{"compound": "plasma-free ALD of Mo₅Si₃ on the Si-terminated (110) face of Mo₅Si₃ with alternating Mo((CH₃)₃CN)2(N(CH₃)₂)2 and SiH₃N(CH₃)₂ pulses, Mo((CH₃)₃CN)2(N(CH₃)₂)2 first", "system": "doses: 10 Pa for 2 s then 100 Pa for 10 s, with 5 s purges", "method": "a mean-field microkinetic model on r2SCAN+rVV10//rev-vdW-DF2 (worse than guessing on published processes)", "remark": "this model missed its lab check; growth from the precursor alone may be false; the model has no sink for the precursor's carbon, so any that stays limits growth; no growth of Mo5Si3, with solid SiC favoured; that may be false, as this functional puts deposition too far uphill", "net per-cycle Mo growth at 200 °C [atoms/nm²]": 0.00, "net per-cycle Si growth at 200 °C [atoms/nm²]": 0.00}
{"compound": "O-decorated N vacancy close to the interface of Si₃N₄ on Si(001)", "system": "in the amorphous Si₃N₄, 0.3 Å away from interface 1", "method": "HSE", "remark": "one site in one model; the defect moves or rebonds away from this site", "net spin moment of the cell at charge 0 [Bohr magnetons]": 1, "O–Si bond length, the shortest bond of the O atom, in charge state 0 [angstrom]": 1.587, "atomic charge of O in the intrinsic atomic orbital basis, charge state 0 [e]": -0.90, "largest local magnetic moment by Hirshfeld analysis, on Si, charge state 0 [Bohr magnetons]": 0.24}
{"compound": "H loss from adsorbed HCHO to give HCO* and H* on Ir(111) after preadsorption of 1.9 C5H5 per nm²", "system": "1.61 nm² of surface per periodic cell", "method": "optB88-vdW//rev-vdW-DF2", "remark": "the same calculation in rev-vdW-DF2 missed its lab check on clean surfaces' barriers; the layer has a lower arrangement that the search missed; the saddle is mainly another motion than the bond's breaking", "transition-state energy relative to the adsorbed reactant [eV]": 0.17, "reverse activation energy relative to the separately adsorbed products [eV]": 0.73}
{"compound": "monoclinic hafnium oxide", "system": "yttrium-on-hafnium substitution adjacent to a vacancy on the oxygen sublattice, at the O site with 3 Hf neighbors (average distance 2.08 Å), spin moment 1 μB in the 0 charge state and 0 μB in the -1 charge state", "method": "DD-r2SCAN", "remark": "such values missed their lab check", "vertical emission energy for recombination of a conduction band electron with the defect in charge state 0 [eV]": 0.61, "E_opt (vertical), electron photoionization to the conduction band from charge -1 [eV]": 2.50}
{"compound": "clean rutile TiO₂(110)", "system": "Cl atom (in Cl3Si; bonded to Si; Cl-Si 2.01 Å; one of 2 alike) of the adsorbed product of the step Si2Cl6 → SiCl3* + SiCl3* (SiCl3 = trichlorosilyl), adsorbate coverage of 0.87 per nm²", "method": "r2SCAN ΔSCF on r2SCAN+rVV10 geometries", "remark": "its lab check passed, but had no case like this; the product may have lower forms", "BE(Cl 2p3/2) relative to E_vac of the surface prior to adsorption (single-line experimental calibration) [eV]": 205.41}
{"compound": "bare Ge(100), with buckled dimers (p(2×2))", "system": "surface Ge atom (bonded to 3 Ge, and to C of the adsorbate; 0.5 Å below the adsorbate-free surface's top heavy atom) beside intact adsorbed acetone, coverage 0.78 per nm²", "method": "r2SCAN on r2SCAN+rVV10 geometries", "Ge Bader charge (ground state) [e]": 0.24, "atoms-in-molecules (AIM) charge on Ge with the core vacancy present and its charge counted [e]": -0.09}
{"compound": "F-terminated m-ZrO₂(-111) (18.0 F nm⁻²)", "system": "reaction Zr(acac)3* + F* + Sn(acac)2(g) → Zr(acac)4* + SnF(acac)(g) at a top Zr atom (originally bonded to 6 F; already out on the surface, 6.4 Å from its lattice site), restructured surface, 1.33 nm² supercell", "method": "RPBE//r2SCAN+rVV10", "remark": "not checked against measurements; a state may be metastable; crowded by its periodic images; the surface has many rebuilt forms, and lower ones may exist; the surface is metastable, as it has a lower form", "reaction energy of the ligand uptake step [eV]": 1.58}
{"compound": "amorphous indium gallium zinc oxide with an atomic ratio of In:Ga:Zn = 3:2:1", "system": "In atom (bonded to 6 O; 3.66 Å from the defect) at an O vacancy holding one H (charge +1; as H on metal; the missing O was bonded to 2 In, 1 Ga and 1 Zn; nearest metals Ga at 1.8 Å, Zn at 2.1 Å, In at 2.2 Å, In at 2.5 Å and In at 3.4 Å)", "method": "r²SCAN", "remark": "not checked against measurements; a learned potential made the glass; without the cell's charged background, about 0.2 eV higher per unit of positive charge; with the core hole its sign may differ", "initial-state In 1s core-level binding energy shift relative to the In average in the defect-free film [eV]": -0.28, "In 1s BE shift (initial state only, same atom, defective minus pristine) [eV]": 0.05}
{"compound": "a shorted capacitor of wurtzite Zn0.67Mg0.33O (0001) between Al-ended RuAl(001) electrodes", "system": "8 cation planes thick, ordered alloy with zigzag chains of the rarer cation, CsCl-type RuAl strained to fit the film, abrupt single-domain model", "method": "RPBE on r2SCAN+rVV10 geometries", "remark": "the same calculation in r2SCAN+rVV10 missed its lab check; the electrode is strained by up to 5.9%; sensitive to the k-mesh; carriers spilled into the film in r2SCAN+rVV10, so barriers and fields reflect a pinned band edge, not the interface; includes any change in the interface's bonding", "switching-induced shift of the electron injection barrier (P away from minus toward the electrode) [eV]": 0.33}
{"compound": "zinc selenide (ZnSe)", "system": "vacancy on the selenium sublattice, lowest-energy configuration for each charge state", "method": "DD-r2SCAN", "remark": "not checked against measurements", "defect relaxation volume for q = 0 [Å³]": -24.1, "strain derivative of the formation energy in charge state 0 under tensile biaxial strain in the (001) plane [meV/%]": 83, "dE_f/dε for uniaxial stress ∥ [110] (ε > 0 in tension, q = 0, min. over orientations) [meV/%]": 16, "strain sensitivity of the defect formation energy under [110] uniaxial tensile stress, signed maximum over orientations (q = 0) [meV/%]": 68}
{"compound": "hexagonal lanthanum oxide", "system": "fluorine-on-oxygen substitution adjacent to a vacancy on the oxygen sublattice, charge -1, spin 1, on the O site with 6 La at a mean 2.73 Å and the O site with 4 La at a mean 2.39 Å, about Cs symmetry, nucleus: O with 4 La at 2.32 to 2.41 Å, 4.54 Å from the atom with the most spin, mean of 2 alike", "method": "r2SCAN on HSE06 geometries", "remark": "in a test radical the isotropic part was over 25% off the all-electron value", "¹⁷O A_iso [MHz]": -1.19, "¹⁷O dipolar hyperfine coupling T (A∥ = a_iso + 2T) [MHz]": -2.03}
{"compound": "reaction AlH(CH3)2* → AlH(CH3)* + CH3* on Al-terminated γ-TiAl(110) precovered with 17.5 Al per nm²", "system": "1.37 nm² of surface per periodic cell", "method": "RPBE//rev-vdW-DF2", "remark": "the barrier may be far too high, as the top wasn't joined to the reactant; no saddle, as the path falls straight to the products", "E_max(proposed path) − E(separately adsorbed products) [eV]": 0.47, "maximum energy along the proposed reaction path, relative to the gas-phase reactant [eV]": -0.33}
{"compound": "CdF₂ (111)", "system": "reaction Cd(py)* + 2 F* → Cd vacancy + CdF2(py)(g) (py = pyridine) at a top Cd atom (originally bonded to 7 F), simulation cell with a 1.50 nm² cross-section parallel to the surface", "method": "HSE06-D3(BJ)//r2SCAN+rVV10", "remark": "not checked against measurements", "E_des of the etch product [eV]": 4.31}
{"compound": "N-on-O substitutional defect near the amorphous Al₂O₃/amorphous InGa₃Zn₂O₈ heterointerface", "system": "5.2 Å into the amorphous Al2O3 from interface 1, at a site bonded to 4 Al, Fermi level at the VBM of amorphous InGa3Zn2O8, against N2 molecules and O2 molecules", "method": "HISS", "remark": "one site in one model; not converged with the cell's size; not checked against measurements", "E^f (q = +1) [eV]": 3.05}
{"compound": "second intermediate formed when H₂O₂, without breaking its O-O bond, cleaves the Sc-O bond of Sc(OH)₂(H₂O)-OSc(OH)₂(H₂O) (cluster model of Sc₂O₃) in water", "system": "3 further explicit waters, etchant at 1 mol/L, a path on which the metal first binds the new group; at this point: with the bond whole and a new group other than water on the metal", "method": "B3LYP-D4/C-PCM", "Sc–O distance to the leaving group [angstrom]": 2.100}
{"compound": "bare W(110) surface", "system": "C atom (bonded to 2 H and 2 C; C-C 1.52 Å) of intact adsorbed BuSH, adsorbate coverage of 0.88 per nm²", "method": "PBEsol ΔSCF on r2SCAN+rVV10 geometries", "remark": "its lab check passed, but had no case like this; at best metastable, as a reacted form is lower; the hole is probably overscreened in this small cell; a charge-transfer final state, so the main line may lie higher", "BE(C 1s) relative to the Fermi edge with single-line experimental calibration [eV]": 285.03}
{"compound": "ligand-exchange pathway from CuCl + Ga(CH₃)₃ to Cu(CH₃) + Ga(CH₃)₂Cl in the gas phase", "method": "collision-limit rate theory on PW6B95-D3(BJ)//ωB97X-D3(BJ)", "remark": "not checked against measurements; no saddle was found, and the real rate may be far lower; the pair may be trapped as a complex", "upper bound on log10(k∞/cm³ molecule⁻¹ s⁻¹) at 100 °C": -9.5, "upper bound on log10(k∞/cm³ molecule⁻¹ s⁻¹) at 200 °C": -9.5, "upper bound on log10(k∞/cm³ molecule⁻¹ s⁻¹) at 300 °C": -9.4, "upper bound on log10(k∞/cm³ molecule⁻¹ s⁻¹) at 400 °C": -9.4}
{"compound": "monoclinic gallium oxide", "system": "magnesium-on-gallium substitution adjacent to a vacancy on the gallium sublattice, on the 4-fold O-coordinated Ga site (mean Ga–O 1.84 Å) and the 6-fold O-coordinated Ga site (mean Ga–O 2.00 Å), magnetic moment 1 μB in the +1 charge state and 2 μB in the 0 state, metastable configuration for charges +1 and 0", "method": "HISS", "remark": "the same atoms are lower as another defect; may be a broken-symmetry spin state; one charge is never the lowest (negative U); the pair isn't bound at some charges; the host also self-traps holes; such values missed their lab check", "classical (Franck-Condon) emission energy for radiative hole capture at charge 0 [eV]": 0.38, "vertical optical ionization energy, hole to the valence band, initial charge state +1 [eV]": 3.14}
{"compound": "hydroxylated monoclinic ZrO2(-111), with 4.5 bridging OH per nm²", "system": "surface Zr atom (bonded to 7 O, and to O of the adsorbate; 1.2 Å below the adsorbate-free surface's top heavy atom) beside intact adsorbed tricarbonyl(1,3-cyclohexadiene)ruthenium, coverage 0.75 per nm²", "method": "PBEsol ΔSCF on r2SCAN+rVV10 geometries", "remark": "its lab check passed, but had no case like this; its calibration, in a metal, may not carry over; less sure for a transition metal in a compound", "BE(Zr 3d5/2) relative to E_vac of the surface prior to adsorption (single-line experimental calibration) [eV]": 186.26}
{"compound": "pristine Mo(110)", "system": "band of the antisymmetric N-C stretch of CH bonded to two C and N (mixed with the rock of CH3 bonded to C; C-C stretch of CH3 bonded to C; one mode per cell) at the reacting site after the step SiH3(NiPr2) → SiH3* + NiPr2*, cell covering 1.1 square nanometres", "method": "r2SCAN+rVV10", "remark": "the product may have lower forms", "mean length of the bonds involved in the stretch [angstrom]": 1.492, "Cartesian spring constant between the bonded atoms along the internuclear axis [eV/Å²]": 13.0, "share of the assigned vibration in the band [%]": 41}
{"compound": "α-cristobalite SiO₂ (101) with silanol number αOH = 4.9 nm⁻² (single silanols)", "system": "F atom (in F4H3N2W; bonded to W) of the adsorbed product of the step O-WF5* + N2H4 → O-WF4(NHNH2)* + HF (earlier: WF6 binds at O-H and loses F as HF), adsorbate coverage of 0.61 per nm²", "method": "r2SCAN on r2SCAN+rVV10 geometries", "remark": "the product may have lower forms; less sure, as electrons probably drifted into a level that the hole pulls down", "atoms-in-molecules (AIM) charge on F with the core vacancy present and its charge counted [e]": 0.05, "Bader electrons gained by the adsorbate upon core-hole creation (overestimates the charge transfer)": 0.22}
{"compound": "amorphous indium gallium oxide (In:Ga = 1:1 in atomic ratio) with interstitial oxygen", "method": "HSE06 (relaxed in HSE06)", "remark": "a learned potential made the glass; not checked against measurements; it may sooner change its charge at some sites; a lower hop is often missed", "standard deviation over sites of the lowest single-hop barrier (charge -2, the spare oxide ion moves on) [eV]": 0.32}
{"compound": "BaTiO3", "space_group": "P4mm", "system": "tetragonal perovskite structure, in tension along [101], other stresses relaxed", "method": "r²SCAN", "remark": "in r2SCAN the structure is unstable, or nearly so, even before it's strained", "true stress at 10% elongation [GPa]": 8.14, "true stress at 12.5% elongation [GPa]": 8.97}
{"compound": "AlN(10-10) with one NH₂ on each surface Al atom and one H on each surface N atom", "system": "Hf atom (bonded to 4 N, and to N of the surface) of intact adsorbed Hf(NMe2)4, adsorbate coverage of 1.08 per nm²", "method": "r2SCAN on r2SCAN+rVV10 geometries", "Hf Bader charge (ground state) [e]": 2.36, "atoms-in-molecules (AIM) charge on Hf with the core vacancy present and its charge counted [e]": 2.35, "Bader electrons gained by the adsorbate upon core-hole creation (overestimates the charge transfer)": 0.13}